{"formula": "Ru6TiP4", "sg": "P-6m2, #187", "xc": "LAK", "E_form [eV atom⁻¹]": -0.65}
{"formula": "AlAuZr", "sg": "P6_3/mmc, #194", "case": "-1.5% axial strain in the [11-20] direction", "xc": "r²SCAN", "lowest ω_opt(Γ) (< 0 if imaginary) [cm-1]": -116.5}
{"formula": "Ga4P2AsSb", "sg": "Pmm2, #25", "case": "with the lattice vectors of Al4P2AsSb", "xc": "GGA-PBEsol", "remark": "doubtful: the gap is so narrow that the bands may be inverted", "electron band mass [m0]": 0.04}
{"formula": "MgHfZrAg", "sg": "P4mm", "xc": "r²SCAN", "volumetric mass density [g/cc]": 7.956, "average nearest-neighbor distance ⟨d_NN⟩ [Å]": 2.943, "lattice constant a [Å]": 3.193, "unit-cell edge length c [Å]": 8.228, "mean distance d_avg of the 8 nearest atoms from the Ag site [Å]": 2.920}
{"formula": "MgMnCo2", "sg": "P4/mmm", "xc": "HSE03", "remark": "doubtful: it relaxed to a cell whose proportions differ from the given one's by over 8%", "net magnetization [Bohr magnetons per atom]": 1.92}
{"formula": "La2IrRh", "sg": "Fm-3m", "xc": "PET-OMat-S (machine-learned potential)", "remark": "without LO-TO splitting", "highest-frequency Γ mode without LO–TO splitting [cm-1]": 117}
{"formula": "Au2ZnSnS4", "sg": "I-42m", "case": "on the lattice of Ag2ZnSnS4", "xc": "GGA-PBEsol", "lowest ω_opt(Γ) (< 0 if imaginary) [cm-1]": -37.32}
{"formula": "KRhO2", "sg": "P-3m1", "xc": "GGA-PBEsol", "volume per atom [Å³ per atom]": 12.7}
{"formula": "Ga3InP2Sb2", "sg": "P-4m2, #115", "xc": "PET-MAD-S 1.6 (machine-learned potential)", "remark": "without LO-TO splitting", "highest-frequency Γ mode without LO–TO splitting [cm-1]": 326}
{"formula": "Ca3BPO3", "sg": "P6_3/mmc, #194", "xc": "SCAN+rVV10", "computed minimum direct band gap [eV]": 2.932}
{"formula": "In4AgNi", "sg": "P4/mmm, #123", "case": "under 3 GPa pressure", "xc": "r²SCAN", "volume per atom [Å³ per atom]": 20.8}
{"formula": "Al3CuNiIr", "sg": "P4mm, #99", "xc": "MACE-MPA-0 (machine-learned potential)", "volume per atom [Å³ per atom]": 12.9}